Simulation summary

crystal & case & theory & remark & O K-edge XANES peak energy (peak 5 of 5) [eV] \\
\hline
amorphous InGaZnO$_{4}$ & O atom (neighbours Ga at 1.81 Å (which has 4 O), Zn at 1.96 Å (4 O), Zn at 1.96 Å (4 O); 2.81 Å from the defect) at an O vacancy (charge 0; the missing O was bonded to 1 In, 1 Ga and 2 Zn; nearest metals In at 1.7 Å, Ga at 1.7 Å, Zn at 2.4 Å, Zn at 2.8 Å and In at 3.6 Å), broadening = 1 eV, energy calibrated to expt. ZnO peak & LAK with a full core hole on r2SCAN geometries & such values missed their lab check; a learned potential made the glass & 544.8 \\
amorphous Ga2O3 & O atom (neighbours Ga at 1.86 Å (which has 5 O), Ga at 1.88 Å (4 O), Ga at 1.90 Å (5 O)), defect-free, quenched sample 4, rearranged to a lower form, 1 eV broadening, energy scale calibrated to ZnO's measured peak & r2SCAN with half a core hole & such values missed their lab check; a learned potential made the glass & 545.1 \\
amorphous 2:1:1 indium-gallium-zinc oxide & O atom (neighbours Ga at 1.96 Å (which has 5 O), In at 2.03 Å (5 O), In at 2.18 Å (5 O), In at 2.35 Å (6 O)), quenched sample no. 1, free of defects, convolved with a 1 eV broadening function, energies calibrated on the observed peak of ZnO & r2SCAN with a full core hole & such values missed their lab check; a learned potential made the glass & 543.1 \\